First-principles data

With MACE-MPA-0 (machine-learned potential), we obtain for Ag8Sn2Sb in C2/m (remark: without LO-TO splitting) a highest zone-center phonon of 154 cm-1. Calculations on Tl2MnF4 in I4/mmm, #139 with DFT-PBEsol (remark: without LO-TO splitting) yield a highest zone-center phonon of 371 cm-1. With DFT-HSE06, we obtain for TiCu2Al5 in I4/mmm (remark: without LO-TO splitting) a highest zone-center phonon of 332 cm-1. Calculations on cubic magnesium germanide (at the lattice parameters of Mg2Si) with DFT (LDA) (remark: without LO-TO splitting) yield a highest zone-center phonon of 264 cm-1. Calculations on ZrP (zirconium monophosphide) in P6_3/mmc, #194 (at the lattice parameters of NpP) with DFT-PBEsol (remark: without LO-TO splitting) yield a highest zone-center phonon of 293 cm-1. With DFT-PBEsol, we obtain for ordered Zr0.75Hf0.25O2 in Pmm2, #25 (+3% shear deformation between [100] and [010]) (remark: without LO-TO splitting) a highest zone-center phonon of 685 cm-1. Calculations on LaCdGa in P63/mmc with DFT-PBEsol (remark: without LO-TO splitting) yield a highest zone-center phonon of 179 cm-1. With PET-OMAD-S (machine-learned potential), we obtain for Rh3Au in Cmmm, #65 (remark: without LO-TO splitting) a highest zone-center phonon of 238 cm-1. With PET-OMat-S (machine-learned potential), we obtain for TaSi7C8 in P3m1, #156 (remark: without LO-TO splitting) a highest zone-center phonon of 887 cm-1. With PET-MAD-S 1.6 (machine-learned potential), we obtain for Al3VC2P2 in P-3m1, #164 (remark: without LO-TO splitting) a highest zone-center phonon of 665 cm-1. With SevenNet-l3i5 (machine-learned potential), we obtain for Nb3As2 in P4/m, #83 (remark: without LO-TO splitting) a highest zone-center phonon of 280 cm-1. Calculations on Hg5STe4 in Imm2 with PET-OMat-S+D3(BJ) (machine-learned potential) (remark: without LO-TO splitting) yield a highest zone-center phonon of 234 cm-1.